Calculated properties

the gas-phase dissociative ionization e⁻ + Mg(allyl)2 → Mg(allyl) + allyl⁺ + 2 e⁻ by ωB97M-V//ωB97X-D3(BJ) (remark: not checked against measurements) → thermochemical threshold energy at 0 K 10.31 eV
the reaction AlHCl2* → AlCl2* + H* on Al/Ni-terminated NiAl(110) by optB88-vdW//rev-vdW-DF2 (remark: the same calculation in rev-vdW-DF2 missed its lab check) → activation barrier from the adsorbed reactant 0.07 eV, energy of the transition state relative to the gas-phase reactant -1.78 eV
the gas-phase dissociative electron attachment e⁻ + CF3CF2CHF2 → CHF2CF2⁻ + CF3, parent molecule: 1,1,1,2,2,3,3-heptafluoropropane by B2GP-PLYP-D3(BJ)//ωB97X-D3(BJ) (remark: not checked against measurements) → thermochemical threshold energy at 0 K 2.33 eV
Re (space group P63/mmc), interstitial H (H_i) diffusion, no tunneling, in the slowest direction, within the (001) plane by PBEsol + harmonic transition-state theory on rescaled r2SCAN geometries and vibrations (remark: the same calculation in r2SCAN missed its lab check on activation energies) → log10 of the diffusivity in m²/s (100 °C) -17.9, log10 of the diffusivity in m²/s (400 °C) -12.6, log10 of the diffusivity in m²/s (800 °C) -10.2, activation energy of diffusion (Arrhenius slope at 400 °C) 0.87 eV, log10 of the diffusion prefactor D0 in m²/s (400 °C) -6.1
electron-impact ion-pair formation from gas-phase In(CF3)2 yielding In(CF3)⁺ and CF3⁻ by PBE0-D3(BJ)//ωB97X-D3(BJ) (remark: not checked against measurements) → thermochemical threshold energy at 0 K 7.24 eV
InGaZnO4 (R3m) with Ge on 6.25% of the Ga sites (7.7×10²⁰ cm⁻³), crystal with Ga and Zn in separate layers, periodic array of neutral dopants, at the undoped r2SCAN lattice, no spin-orbit coupling by LAK on r2SCAN geometries (remark: the same calculation in HSE06 missed its lab check) → rise of the absorption edge (undoped host with as many electrons in rigid bands) 0.979 eV, optical effective mass (undoped host with as many electrons in rigid bands) 0.394 m_e, unscreened plasma energy (undoped host with as many electrons in rigid bands) 1.64 eV
H atom elimination from ReH4 upon gas-phase electron capture to leave the ReH3⁻ anion by ωB97M-V//ωB97X-D3(BJ) (remark: not checked against measurements) → thermochemical threshold energy at 0 K 1.41 eV
bilayer of MoSSe (Se-Mo-S from the bottom) on MoSe2 sliding from AbA BcB to AbA CaC stacking, sites lettered from the bottom, anions in capitals, strained to a common lattice by rev-vdW-DF2 (remark: not checked against measurements; sensitive to the choice of valence shells) → interlayer binding energy (in AbA CaC stacking) 22.41 meV/Å², sliding barrier (out of AbA CaC stacking) 16.70 meV per unit cell, sliding barrier per area (out of AbA CaC stacking) 1.815 meV/Å², sliding barrier (out of AbA BcB stacking) 15.76 meV per unit cell, peak interlayer shear stress (out of AbA CaC stacking) 485 MPa
Sc-doped layered hexagonal AlN (29.2% of cation sites, layers held flat), stress-free, one quasi-random Al34Sc14N48 cell by HSE06 on r2SCAN+rVV10 geometries (remark: not checked against measurements) → energy relative to the wurtzite phase 94.8 meV per formula unit
gas-phase reaction TaH3Cp2 → TaH3Cp + Cp by r2SCAN+rVV10//PBE0-D3(BJ) (remark: not checked against measurements) → reaction enthalpy at 298 K 454.8 kJ/mol
helium–cobalt neutral-atom pair in isolation, lowest electronic state found, relative to the separate atoms by scalar-relativistic MP2 (remark: not checked against measurements) → interaction energy (1.2 Å apart) 3.231 eV, interaction energy (1.3 Å apart) 2.097 eV, interaction energy (1.4 Å apart) 1.352 eV, interaction energy (1.5 Å apart) 0.927 eV, interaction energy (1.6 Å apart) 0.683 eV, interaction energy (2 Å apart) 0.312 eV
InGaZnO4 (space group P2/m), Vac_In–Si_Ga center, with its cations ordered, in its lowest form at each charge by HSE06 hybrid DFT (remark: the supercell may bias an open shell's anisotropy; not checked against measurements) → lowest principal value of the elastic dipole (positive if it expands the crystal) (charge -1, Fermi level at the valence band top) -5.7 eV, middle principal value of the elastic dipole (positive if it expands the crystal) (charge -1, Fermi level at the valence band top) -5.4 eV, highest principal value of the elastic dipole (positive if it expands the crystal) (charge -1, Fermi level at the valence band top) 2.0 eV